formula	system	theory	remark	quadrupole coupling C_Q of ¹⁷O [MHz]	field-gradient asymmetry η
amorphous-phase InGaZnO4	O atom (bonded to 2 In and 1 Ga; to 2 In, 1 Ga and 1 Zn without the defect; 2.74 Å from the defect) at an O vacancy holding one H (charge +1; as H on metal; the missing O was bonded to 2 In and 2 Zn; nearest metals Zn at 1.9 Å, In at 2.0 Å, In at 2.4 Å, Zn at 2.5 Å and Zn at 3.8 Å)	r²SCAN	such values missed their lab check; a learned potential made the glass	5.02	0.19